Relaxed structures from a DFT study of a vacancy of Al in LaAlO3 (R-3c)

They can include metastable forms and reference structures, such as a clean host or a free molecule. Learned potentials proposed many of the starting structures, and made any amorphous part.

A periodic cell (Al31La32O96, charge -2, net moment 1 μB), relaxed in HSE06:
159
Lattice="0 0 -13.1112 0 -12.3987 4.3704 -10.7376 6.1994 4.3704" pbc="T T T"
O -1.436 -0.599 -12.017
Al -2.682 -1.555 -10.924
O -1.229 -2.153 -9.865
O -2.879 0.011 -9.852
O -0.175 -4.663 -9.849
La -5.346 -0.006 -9.822
La -0.018 0.005 -9.831
La -2.674 -4.651 -9.584
Al -2.688 1.539 -8.736
Al -10.735 6.197 -8.734
O -1.411 -8.787 -7.712
O -2.411 -6.345 -7.667
La -0.049 -6.153 -7.652
O -4.214 -3.982 -7.737
O -1.288 -3.656 -7.687
O -5.175 -1.528 -7.651
O -6.807 0.613 -7.662
O -1.427 0.609 -7.664
O -7.863 3.106 -7.689
O -9.494 5.242 -7.661
O -4.124 -8.38 -7.626
La -5.242 -6.12 -7.567
La -2.681 -1.711 -7.568
La -8.043 -1.55 -7.636
O -9.479 0.949 -7.647
O -4.131 0.954 -7.64
La -5.373 3.086 -7.649
Al -0.005 -9.3 -6.565
Al -5.372 0 -6.552
Al -8.063 4.655 -6.565
La -0.057 -3.046 -5.551
O -1.249 -10.243 -5.468
La -2.742 -7.673 -5.507
O -0.248 -7.726 -5.503
La -5.232 -3.171 -5.529
La -10.732 -3.103 -5.459
O -8.276 -3.111 -5.454
O -6.622 -0.955 -5.484
O -1.243 -0.893 -5.473
O -9.306 -0.614 -5.462
La -8.058 1.536 -5.466
O -5.597 1.565 -5.471
O -9.291 3.697 -5.494
O -3.946 -9.91 -5.449
O -5.615 -7.798 -5.435
O -4.026 -5.673 -5.375
O -6.645 -5.265 -5.449
O -2.897 -2.949 -5.387
O -3.959 -0.539 -5.415
O -1.13 -5.166 -5.238
Al -8.042 -1.555 -4.377
Al -10.693 3.12 -4.399
Al -5.404 -6.225 -4.336
Al -2.691 -1.499 -4.338
La -2.723 -4.617 -3.41
O -2.496 -9.316 -3.258
La -0.03 -9.321 -3.273
O -6.825 -6.797 -3.26
O -1.432 -6.837 -3.266
O -10.502 -4.669 -3.262
La -8.038 -4.633 -3.289
O -5.199 -4.64 -3.257
O -6.808 -2.476 -3.266
O -1.418 -2.448 -3.268
O -9.484 -2.146 -3.264
O -7.83 0.011 -3.298
La -5.373 -0.002 -3.288
O -2.468 0.021 -3.268
O -4.118 2.143 -3.292
O -9.431 2.167 -3.306
O -6.781 2.503 -3.256
O -10.487 4.696 -3.304
O -4.159 -7.174 -3.227
O -4.116 -2.126 -3.206
Al -2.693 -7.751 -2.183
Al -5.375 -3.095 -2.178
Al -0.025 -3.073 -2.193
Al -8.046 1.548 -2.19
La -2.687 -10.844 -1.104
O -0.202 -10.834 -1.097
O -3.932 -8.702 -1.08
O -1.254 -8.359 -1.078
O -6.624 -8.347 -1.086
O -8.279 -6.193 -1.092
La -5.353 -6.188 -1.087
O -2.879 -6.21 -1.083
La -0.032 -6.202 -1.077
O -6.641 -4.038 -1.106
O -1.257 -4.041 -1.125
O -9.319 -3.68 -1.064
O -3.96 -3.718 -1.067
La -8.03 -1.568 -1.114
O -5.579 -1.553 -1.069
La -2.695 -1.564 -1.083
O -0.195 -1.554 -1.077
O -9.271 0.559 -1.106
O -3.934 0.598 -1.101
O -6.613 0.948 -1.086
O -8.267 3.092 -1.087
Al -5.365 -9.299 0.003
Al -2.685 -4.652 0.004
Al -8.055 -4.642 0.002
Al -10.681 -0.097 0.02
Al -5.37 -0.002 0.003
O -1.402 -5.59 1.048
O -10.593 1.544 1.002
O -1.431 -9.892 1.11
O -5.161 -7.752 1.1
La -8.028 -7.745 1.092
La -2.684 -7.723 1.099
O -6.796 -5.604 1.059
O -4.11 -5.278 1.095
O -9.476 -5.226 1.117
O -7.824 -3.098 1.096
La -5.339 -3.121 1.103
O -2.485 -3.083 1.06
La -0.025 -3.111 1.096
O -9.485 -0.971 1.088
O -4.119 -0.937 1.084
O -6.812 -0.59 1.105
O -5.176 1.544 1.089
La -2.693 1.535 1.104
La -8.037 1.554 1.066
O -6.811 3.681 1.074
O -9.483 4.049 1.113
Al -2.687 -10.844 2.186
Al -10.736 -6.176 2.175
Al -5.362 -6.193 2.193
Al 0 -6.2 2.172
Al -8.05 -1.558 2.188
Al -5.381 3.087 2.186
O -6.638 -7.15 3.242
O -1.248 -7.17 3.219
O -5.607 -4.634 3.228
O -3.938 -2.477 3.248
O -6.638 2.122 3.244
O -9.329 2.441 3.219
O -1.251 -11.446 3.296
La -5.376 -9.281 3.283
O -2.912 -9.3 3.263
O -9.312 -6.801 3.293
O -3.949 -6.8 3.313
La -8.05 -4.661 3.287
O -9.301 -2.513 3.262
O -6.621 -2.138 3.286
O -8.278 -0.021 3.281
La -8.066 4.646 3.259
Al -5.401 -3.084 4.343
Al -2.669 -7.791 4.363
Al -8.045 -7.744 4.372
Al -10.735 -3.098 4.371
Al -8.061 1.534 4.35
O -10.518 -1.541 5.438
La -10.733 -6.198 5.461
O -7.837 -6.203 5.463
O -9.498 -4.053 5.457
O -6.846 -3.694 5.453
Al -8.052 -4.654 6.553
O -9.314 -5.604 7.63

A periodic cell (Al31La32O96, net moment 1 μB), relaxed in HSE06:
159
Lattice="0 0 -13.1112 0 -12.3987 4.3704 -10.7376 6.1994 4.3704" pbc="T T T"
O -1.361 -0.741 -11.827
Al -2.685 -1.577 -10.892
Al -5.307 3.061 -10.946
La -0.058 0.032 -9.89
La -0.054 -9.35 -9.764
La -2.667 -4.645 -9.84
O -0.191 -4.642 -9.837
La -5.342 0.005 -9.85
O -2.902 -0.004 -9.787
O -1.385 -2.236 -9.69
Al -0.013 -3.081 -8.772
Al -2.686 -7.741 -8.728
La -2.447 -10.972 -7.729
O -1.384 -8.604 -7.681
La -5.324 -6.211 -7.659
La -0.008 -6.181 -7.66
O -4.057 -4.021 -7.736
La -8.051 -1.501 -7.661
O -5.134 -1.537 -7.654
O -1.355 0.646 -7.699
O -6.735 0.665 -7.71
O -7.874 3.173 -7.69
O -4.067 -8.348 -7.575
O -2.49 -6.181 -7.645
O -1.33 -3.76 -7.551
O -6.741 -3.689 -7.604
La -2.669 -1.549 -7.642
O -9.405 0.909 -7.576
O -4.049 0.928 -7.549
Al -2.693 -4.65 -6.557
Al -7.923 -4.58 -6.61
Al -10.731 -0.002 -6.554
Al -5.364 -0.002 -6.549
O -9.461 3.875 -5.742
O -6.703 -0.955 -5.562
O -1.329 -10.177 -5.478
O -5.569 -7.763 -5.461
La -2.702 -7.762 -5.466
O -4.037 -5.559 -5.533
O -2.93 -3.096 -5.499
La -0.011 -3.116 -5.478
O -1.312 -0.933 -5.541
La -8.076 1.529 -5.474
O -4.017 -9.928 -5.353
O -0.234 -7.726 -5.432
O -6.734 -5.285 -5.39
O -1.343 -5.284 -5.377
O -8.31 -3.181 -5.402
La -5.352 -3.082 -5.433
O -9.354 -0.629 -5.395
O -4.015 -0.641 -5.383
O -5.614 1.533 -5.444
La -2.666 1.536 -5.446
O -9.364 -5.959 -4.959
Al -2.686 -10.843 -4.357
Al -5.406 -6.199 -4.361
Al -0.018 -6.209 -4.368
Al -2.687 -1.574 -4.382
Al -8.054 -1.53 -4.358
Al -5.357 3.081 -4.342
O -9.389 -6.71 -3.893
O -1.37 -2.546 -3.43
O -9.361 2.245 -3.435
La -5.32 -9.321 -3.277
O -2.489 -9.295 -3.258
La -0.007 -9.314 -3.253
O -4.081 -7.115 -3.328
La -2.703 -4.667 -3.28
O -5.183 -4.65 -3.274
O -6.724 -2.431 -3.33
O -7.799 0.048 -3.316
La -5.338 -0.013 -3.26
O -2.467 -0.032 -3.3
O -4.057 2.158 -3.342
O -10.504 4.65 -3.297
O -6.774 -6.836 -3.194
O -1.387 -6.825 -3.195
O -10.519 -4.476 -3.163
La -8.083 -4.542 -3.189
O -4.047 -2.206 -3.219
O -9.389 -2.086 -3.151
La -0.045 -0.102 -3.158
O -6.703 2.487 -3.168
La -8.051 4.642 -3.22
Al -2.69 -7.76 -2.174
Al -0.011 -3.187 -2.237
Al -5.345 -3.088 -2.169
Al -8.027 1.56 -2.207
Al -10.73 6.191 -2.175
Al -7.916 -7.781 -2.1
Al -10.733 -3.031 -2.13
O -4.006 -8.698 -1.154
O -8.315 -6.183 -1.173
O -1.327 -4.134 -1.206
O -0.269 -1.739 -1.2
O -9.375 0.638 -1.2
O -3.988 0.63 -1.167
O -0.186 -10.864 -1.064
La -5.35 -6.173 -1.071
O -2.929 -6.245 -1.06
La -0.007 -6.23 -1.091
O -6.677 -4.004 -1.131
O -5.571 -1.55 -1.08
La -8.036 -1.521 -1.067
La -2.584 -1.51 -1.052
O -8.263 3.093 -1.113
La -5.343 3.078 -1.073
O -6.69 -8.402 -0.965
O -1.282 -8.384 -1.048
O -3.996 -3.76 -1.031
O -6.682 0.906 -1.012
O -9.34 -3.659 -0.946
Al -0.011 -9.33 0.038
Al -2.687 -4.677 -0.007
Al -8.055 -4.64 0.024
Al -5.329 0.001 0.009
Al -8.061 4.629 -0.008
O -6.753 -5.61 1.009
O -1.361 -5.582 1.026
La -0.042 -3.034 0.967
O -9.417 -0.949 1.048
O -4.034 -0.925 1.034
O -6.733 3.71 1.025
O -1.429 -9.893 1.099
O -5.132 -7.753 1.112
La -2.669 -7.751 1.106
La -5.34 -3.092 1.088
O -2.463 -3.138 1.079
O -10.494 1.507 1.065
La -8.037 1.503 1.066
O -5.106 1.541 1.092
O -9.403 3.956 1.126
O -9.406 -5.285 1.178
O -4.064 -5.281 1.164
O -7.802 -3.125 1.155
O -6.727 -0.634 1.164
Al -2.685 -10.835 2.161
Al -5.365 -6.202 2.192
Al -8.027 -1.575 2.212
O -1.326 -11.418 3.226
O -6.687 -7.108 3.242
O -1.306 -7.105 3.225
O -4.011 -2.483 3.19
O -6.69 2.177 3.193
La -7.953 4.458 3.157
O -2.901 -9.267 3.274
O -9.354 -6.85 3.344
La -8.074 -4.679 3.263
O -5.614 -4.649 3.272
O -9.318 -2.532 3.3
O -8.259 -0.035 3.297
O -9.359 2.39 3.315
O -4.001 -6.811 3.359
O -6.654 -2.152 3.357
Al -5.36 -3.086 4.355
Al -8.06 1.527 4.365
O -10.506 -1.57 5.474
O -7.883 -6.218 5.556
O -9.5 -4.16 5.605

A periodic cell (Al31La32O96, charge +1, net moment 2 μB), relaxed in HSE06:
159
Lattice="0 0 -13.1112 0 -12.3987 4.3704 -10.7376 6.1994 4.3704" pbc="T T T"
O -1.314 -0.58 -11.875
Al -2.646 -1.468 -10.814
O -1.347 -2.502 -9.963
O -4.054 2.165 -9.915
La -5.401 -0.008 -9.799
O -2.654 -0.11 -9.608
Al -5.371 -3.097 -8.72
Al 0 -3.101 -8.736
Al -2.679 1.536 -8.719
O -2.703 -6.065 -7.851
O -5.398 -1.432 -7.785
O -0.048 -1.429 -7.825
O -8.084 3.219 -7.832
La -0.011 -6.197 -7.657
La -2.655 -10.807 -7.639
O -4.006 -8.425 -7.557
O -1.341 -8.395 -7.566
O -1.329 -3.752 -7.552
La -2.697 -1.576 -7.611
O -6.664 0.921 -7.595
La -10.678 3.071 -7.597
La -5.363 3.078 -7.642
O -6.723 -3.738 -7.538
O -4.051 -3.739 -7.519
O -9.298 0.853 -7.509
O -4.012 0.878 -7.531
Al -2.686 -4.654 -6.612
Al -8.053 -4.647 -6.551
Al -10.707 0.021 -6.548
Al -5.374 -0.006 -6.545
O -1.309 -10.203 -5.554
O -1.354 -5.566 -5.554
O -9.417 -0.942 -5.56
O -6.715 3.731 -5.558
La -2.68 -7.783 -5.495
La -7.988 -7.722 -5.453
O -4.014 -5.556 -5.543
O -6.695 -5.54 -5.529
La -5.385 -3.093 -5.5
O -6.737 -0.897 -5.545
O -4.041 -0.924 -5.52
O -1.338 -0.9 -5.517
La -2.683 1.535 -5.454
La -8.042 1.557 -5.457
O -9.393 3.786 -5.541
O -5.374 -7.885 -5.303
O -8.058 -3.245 -5.265
O -2.667 -3.22 -5.309
O -5.388 1.401 -5.275
O -10.647 1.431 -5.246
Al -10.73 -6.196 -4.352
Al -5.362 -6.22 -4.366
Al -2.684 -1.568 -4.353
Al -8.084 -1.547 -4.376
Al -5.366 3.085 -4.375
O -2.701 -9.198 -3.492
La -2.679 -4.773 -3.467
O -10.693 -4.505 -3.464
O -5.304 -4.518 -3.387
O -0.099 -4.522 -3.372
O -8.086 0.139 -3.448
O -2.695 0.1 -3.411
La -8.046 -4.687 -3.276
La -5.383 0.04 -3.281
O -1.339 -11.478 -3.152
O -6.696 -6.861 -3.202
O -4.023 -6.886 -3.225
O -1.328 -6.911 -3.241
O -9.371 -6.838 -3.201
O -9.406 -2.168 -3.193
O -6.761 -2.181 -3.179
O -4.029 -2.226 -3.161
O -1.333 -2.22 -3.152
O -6.696 2.432 -3.175
O -9.383 2.499 -3.158
Al -5.458 -2.999 -2.272
Al -2.677 -7.832 -2.223
Al -8.027 -7.74 -2.181
Al -10.706 -3.091 -2.203
Al -8.057 1.562 -2.176
Al -10.736 6.191 -2.186
O -1.318 -8.761 -1.243
O -4.051 -8.725 -1.227
O -9.295 -3.983 -1.223
O -3.445 -4.005 -1.193
O -6.732 0.61 -1.178
O -9.42 0.686 -1.153
O -4.047 0.695 -1.173
O -1.334 0.678 -1.167
O -9.389 5.262 -1.196
La -10.691 -6.18 -1.082
La -5.217 -6.226 -1.061
La -0.143 -6.23 -1.068
O -6.478 -4.034 -1.102
O -2.145 -3.927 -1.125
La -8.104 -1.525 -1.082
La -2.687 -1.393 -1.129
La -10.732 3.107 -1.138
O -2.646 -6.517 -0.987
O -8.015 -6.302 -0.939
O -10.699 -1.681 -0.933
O -5.306 -1.699 -0.926
O -0.086 -1.736 -0.902
O -8.026 2.956 -0.891
Al -0.002 -9.313 -0.009
Al -8.019 -4.664 0.01
Al -10.735 -0.021 0.002
Al -5.388 -0.008 -0.011
O -5.383 -7.645 0.901
O -0.036 -7.629 0.899
O -8.059 -2.98 0.911
O -2.948 -2.654 0.93
O -5.377 1.642 0.934
La -2.691 -7.642 1.049
La -8.033 -7.742 1.084
O -9.422 -5.311 1.14
La -10.726 -3.124 1.097
La -5.386 -3.146 1.146
La -8.043 1.508 1.099
O -1.334 -9.974 1.162
O -4.021 -9.945 1.17
O -6.79 -5.325 1.24
O -4.158 -5.3 1.207
O -1.184 -5.2 1.21
O -6.699 -0.663 1.18
O -3.994 -0.651 1.187
O -9.385 -0.633 1.172
O -9.332 4.005 1.196
Al -10.636 3.197 2.093
Al -2.683 -10.802 2.173
Al -5.404 -6.2 2.196
Al -8.064 -1.545 2.191
Al -5.377 3.09 2.175
La -2.699 -4.684 3.101
O -6.706 -7.118 3.187
O -4.045 -7.108 3.194
O -1.354 -7.058 3.178
O -9.398 -2.436 3.194
O -6.718 -2.443 3.2
O -6.806 2.232 3.151
La -5.353 -9.288 3.27
La -0.013 -9.276 3.26
La -8.058 -4.641 3.281
O -4.027 -2.402 3.265
O -9.627 2.147 3.259
O -2.664 -9.409 3.449
O -8.041 -0.105 3.436
O -10.672 -4.802 3.465
O -5.397 -4.761 3.484
Al -8.023 -7.754 4.36
Al -2.685 -7.734 4.352
Al -8.073 1.533 4.379
O -8.045 -6.072 5.286
O -6.675 -8.381 5.537
La -10.725 -6.156 5.459
La -5.351 -6.203 5.454
La -8.071 -1.546 5.46
O -9.403 -3.743 5.569
O -9.391 -5.597 7.548

A periodic cell (Al31La32O96, charge +2, net moment 3 μB), relaxed in HSE06:
159
Lattice="0 0 -13.1112 0 -12.3987 4.3704 -10.7376 6.1994 4.3704" pbc="T T T"
Al -0.003 0.002 -13.101
O -1.407 -0.555 -11.973
Al -2.684 -1.487 -10.886
O -1.226 -7.154 -9.815
O -0.201 -4.624 -9.838
O -3.975 -2.424 -9.812
La -5.376 0.03 -9.813
O -2.886 0.029 -9.814
La -8.053 4.643 -9.821
O -1.26 -2.109 -9.75
Al -5.365 -3.089 -8.732
Al -0.002 -3.089 -8.734
Al -2.67 1.541 -8.741
La -5.353 -6.174 -7.655
O -2.518 -6.198 -7.665
La -0.023 -6.196 -7.671
O -4.108 -3.995 -7.651
La -2.684 -1.546 -7.651
O -1.38 0.61 -7.668
O -6.764 0.65 -7.683
O -7.889 3.103 -7.673
La -5.398 3.08 -7.682
O -9.479 5.284 -7.662
La -2.692 -10.821 -7.636
O -1.441 -8.67 -7.641
O -6.783 -3.704 -7.619
O -1.412 -3.713 -7.63
La -8.047 -1.538 -7.639
O -5.198 -1.539 -7.624
O -9.443 0.903 -7.604
O -4.076 0.922 -7.61
Al -2.687 -4.647 -6.624
Al -5.366 0.01 -6.55
Al -8.077 4.636 -6.571
Al -10.726 -0.018 -6.549
O -1.254 -10.238 -5.493
O -3.987 -9.916 -5.451
La -2.69 -7.771 -5.521
O -5.588 -7.736 -5.505
O -3.965 -5.566 -5.5
O -1.269 -5.294 -5.475
O -8.265 -3.098 -5.468
La -5.379 -3.077 -5.527
O -2.864 -3.112 -5.453
O -6.649 -0.903 -5.475
O -1.267 -0.93 -5.459
La -2.656 1.51 -5.46
La -8.066 1.554 -5.476
O -5.532 1.567 -5.471
O -9.331 3.739 -5.477
O -0.18 -7.763 -5.437
O -6.635 -5.241 -5.418
O -9.321 -0.607 -5.442
O -3.97 -0.646 -5.402
Al -5.378 -6.215 -4.388
Al -0.005 -6.208 -4.356
Al -8.084 -1.533 -4.377
Al -5.379 3.09 -4.353
Al -2.68 -1.567 -4.339
La -2.691 -4.695 -3.502
O -4.092 -7.167 -3.37
O -2.47 -9.332 -3.313
O -6.793 -6.844 -3.29
La -8.091 -4.675 -3.312
O -10.531 -4.623 -3.305
O -6.838 -2.465 -3.316
O -1.408 -2.508 -3.267
O -9.495 -2.148 -3.263
O -7.876 -0.007 -3.264
La -5.367 0.03 -3.299
O -2.504 -0.021 -3.259
O -9.467 2.17 -3.3
O -4.087 2.156 -3.322
O -6.778 2.442 -3.259
La -8.056 4.61 -3.279
O -1.429 -6.806 -3.235
O -5.148 -4.656 -3.206
O -4.087 -2.238 -3.191
O -10.515 4.632 -3.236
Al -2.651 -7.84 -2.287
Al -5.503 -3.047 -2.304
Al -10.734 -3.092 -2.191
Al -8.059 1.536 -2.19
O -0.159 -10.877 -1.093
O -3.947 -8.66 -1.14
O -6.655 -8.402 -1.085
O -1.227 -8.433 -1.125
La -5.443 -6.256 -1.13
La -10.719 -6.195 -1.089
O -8.189 -6.183 -1.105
O -1.793 -4.132 -1.102
O -6.515 -4.012 -1.081
O -3.087 -3.95 -1.146
O -9.274 -3.719 -1.103
O -5.445 -1.645 -1.053
O -0.239 -1.606 -1.076
La -8.089 -1.52 -1.088
O -9.332 0.641 -1.077
O -3.977 0.652 -1.115
O -6.643 0.874 -1.083
La -10.732 3.098 -1.143
O -8.237 3.093 -1.107
La -5.368 3.072 -1.092
O -3.062 -6.585 -0.993
La -0.014 -6.256 -1.031
La -2.681 -1.437 -1.023
Al -8.025 -4.624 -0.018
Al -5.369 0.019 0.012
O -4.484 -5.214 0.948
O -6.796 3.706 1.048
La 0 -12.367 1.077
O -1.402 -9.954 1.098
O -5.198 -7.786 1.101
La -2.63 -7.744 1.114
O -1.35 -5.658 1.088
O -6.744 -5.564 1.079
O -9.412 -5.288 1.106
La -10.702 -3.124 1.09
O -7.867 -3.088 1.08
La -0.099 -3.119 1.126
O -9.474 -0.923 1.08
O -4.105 -0.842 1.102
O -6.788 -0.628 1.102
La -8.051 1.533 1.084
O -10.616 1.558 1.146
O -5.214 1.571 1.087
O -9.429 4.046 1.11
La -5.386 -2.985 1.164
O -2.502 -2.973 1.207
Al -10.66 3.184 2.079
Al -2.684 -10.84 2.177
Al -5.399 -6.255 2.229
Al -10.71 -6.213 2.191
Al -8.066 -1.543 2.19
Al -5.401 3.117 2.157
La -2.664 -4.581 3.114
O -3.892 -6.77 3.195
O -6.722 2.203 3.233
O -1.283 -11.499 3.293
O -2.866 -9.297 3.272
La -0.005 -9.304 3.282
O -6.623 -7.141 3.267
O -9.299 -6.823 3.307
O -5.558 -4.655 3.303
La -8.05 -4.643 3.301
O -9.309 -2.479 3.261
O -6.633 -2.162 3.286
O -8.269 0.006 3.277
O -9.522 2.426 3.343
Al -2.679 -7.729 4.348
Al -8.031 -7.746 4.368
Al -10.719 -3.125 4.363
Al -8.098 1.547 4.378
O -4.12 -8.351 5.437
O -9.455 -4.059 5.43
O -7.827 -6.197 5.471
O -10.521 -1.598 5.466
Al -8.051 -4.653 6.554
O -9.327 -5.607 7.622

A periodic cell (Al31La32O96, charge +2, net moment 3 μB), relaxed in HSE06:
159
Lattice="0 0 -13.1112 0 -12.3987 4.3704 -10.7376 6.1994 4.3704" pbc="T T T"
O -1.285 -0.589 -11.862
Al -2.649 -1.46 -10.816
O -1.366 -2.497 -9.95
O -4.064 2.169 -9.907
La -5.401 -0.003 -9.807
O -2.67 -0.101 -9.612
Al -5.38 -3.09 -8.72
Al -0.012 -3.099 -8.741
Al -2.693 1.544 -8.727
O -2.691 -6.067 -7.842
O -5.398 -1.427 -7.786
O -0.041 -1.428 -7.825
O -8.09 3.224 -7.831
La -2.661 -10.798 -7.646
O -1.317 -8.381 -7.614
La -0.006 -6.192 -7.637
O -4.027 -3.744 -7.56
La -2.7 -1.559 -7.606
O -6.764 0.898 -7.574
La -5.375 3.079 -7.647
La -10.652 3.226 -7.604
O -3.983 -8.438 -7.537
O -6.711 -3.734 -7.524
O -1.329 -3.75 -7.544
O -9.439 0.898 -7.544
O -4.05 0.889 -7.538
Al -8.054 -4.648 -6.554
Al -2.689 -4.65 -6.597
Al -10.71 -0.036 -6.509
Al -5.4 -0.007 -6.542
O -1.324 -10.188 -5.575
O -4.027 -5.55 -5.557
O -6.743 -0.911 -5.55
O -9.406 3.795 -5.551
La -2.678 -7.783 -5.493
La -7.985 -7.711 -5.47
O -1.364 -5.557 -5.541
O -6.712 -5.537 -5.515
La -5.381 -3.093 -5.496
O -9.421 -0.927 -5.55
O -4.05 -0.908 -5.514
O -1.35 -0.898 -5.529
La -2.688 1.529 -5.462
O -6.729 3.739 -5.544
La -8.056 1.575 -5.439
O -5.388 -7.878 -5.309
O -8.079 -3.24 -5.274
O -2.69 -3.215 -5.315
O -10.711 1.423 -5.269
O -5.423 1.406 -5.287
Al -10.73 -6.169 -4.362
Al -5.362 -6.215 -4.367
Al -2.687 -1.568 -4.355
Al -8.079 -1.548 -4.376
Al -5.374 3.084 -4.382
O -2.698 -9.2 -3.49
La -2.681 -4.769 -3.461
O -10.68 -4.5 -3.464
O -8.073 0.142 -3.452
O -5.302 -4.517 -3.398
O -0.088 -4.533 -3.361
O -2.683 0.093 -3.407
La -8.038 -4.674 -3.276
La -5.39 0.037 -3.287
O -1.339 -11.483 -3.174
O -6.679 -6.861 -3.186
O -4.01 -6.883 -3.234
O -1.315 -6.919 -3.234
O -9.362 -6.843 -3.223
O -9.39 -2.163 -3.185
O -6.75 -2.185 -3.194
O -4.023 -2.225 -3.157
O -1.327 -2.235 -3.169
O -6.694 2.437 -3.174
O -9.381 2.487 -3.193
Al -5.453 -3.001 -2.274
Al -2.673 -7.83 -2.22
Al -8.017 -7.725 -2.178
Al -10.705 -3.081 -2.213
Al -8.059 1.563 -2.182
Al -10.735 6.191 -2.187
O -1.328 -8.767 -1.233
O -4.064 -8.724 -1.24
O -9.309 -3.975 -1.209
O -3.527 -4.025 -1.179
O -6.746 0.614 -1.165
O -9.434 0.696 -1.171
O -4.061 0.702 -1.189
O -9.404 5.266 -1.186
La -0.083 -6.272 -1.113
La -10.691 -6.151 -1.068
La -5.223 -6.23 -1.074
O -6.493 -4.029 -1.124
O -2.229 -3.92 -1.138
La -8.098 -1.53 -1.082
La -2.693 -1.383 -1.143
O -1.349 0.69 -1.148
La -10.732 3.11 -1.14
O -2.645 -6.523 -0.965
O -8.025 -6.294 -0.944
O -10.717 -1.67 -0.95
O -5.315 -1.695 -0.927
O -0.094 -1.714 -0.926
O -8.04 2.963 -0.909
Al -0.002 -9.321 -0.014
Al -8.001 -4.657 0.004
Al -10.736 -0.02 -0.006
Al -5.388 -0.006 -0.013
O -0.021 -7.652 0.916
O -5.352 -7.64 0.9
O -8.039 -2.986 0.914
O -2.936 -2.639 0.919
O -5.369 1.639 0.935
La -2.72 -7.71 1.038
O -0.996 -5.178 1.018
O -4.013 -9.954 1.143
La -8.036 -7.734 1.085
La -10.728 -3.126 1.089
La -5.365 -3.145 1.143
O -9.365 -0.643 1.137
La -8.036 1.513 1.082
O -1.324 -9.992 1.165
O -9.394 -5.318 1.152
O -6.725 -5.314 1.203
O -6.682 -0.664 1.198
O -3.977 -0.64 1.171
O -9.323 4.008 1.189
O -4.045 -5.307 1.29
Al -10.625 3.196 2.083
Al -2.686 -10.809 2.169
Al -5.377 -6.2 2.203
Al -8.057 -1.551 2.182
Al -5.372 3.088 2.175
O -1.414 -7.014 3.107
O -6.729 -7.104 3.16
O -4.086 -7.126 3.243
La -2.738 -4.652 3.224
O -9.415 -2.428 3.172
O -6.735 -2.44 3.217
O -4.045 -2.394 3.248
O -9.599 2.177 3.248
O -6.801 2.228 3.151
La -5.362 -9.29 3.272
La -0.01 -9.297 3.25
La -8.052 -4.65 3.27
O -2.672 -9.399 3.429
O -8.084 -0.101 3.435
O -10.681 -4.802 3.451
O -5.403 -4.757 3.489
Al -8.026 -7.751 4.35
Al -2.693 -7.735 4.346
Al -8.101 1.557 4.345
O -8.025 -6.077 5.288
La -10.728 -6.16 5.446
O -6.662 -8.391 5.513
La -5.359 -6.212 5.46
O -9.387 -3.756 5.541
La -8.058 -1.573 5.451
O -9.408 -5.584 7.531
